Calculated properties

| compound | system | theory | remark | nearest nonbonded approach of adsorbate N to surface Cl [Å] | largest-magnitude change in F-N bond length on adsorption (signed) [Å] |
|---|---|---|---|---|---|
| NF3 adsorbed on Ge(100)-(2×1), with one Cl on each dimer atom | coverage 0.78 per nm², intact | r2SCAN+rVV10 | at best metastable, as a reacted form is lower in r2SCAN+rVV10 | 3.42 | 0.002 |